First-principles data

- H interstitial in amorphous In-Sc-O (In:Sc = 5:1), average over sites: HISS (remark: a learned potential made the glass; not checked against measurements; some of its traps are shallow in r2SCAN, and may ionise in a larger cell) reaction energy ΔE for converting the hydride to OH beside two trapped electrons in the -1 charge state -0.24 eV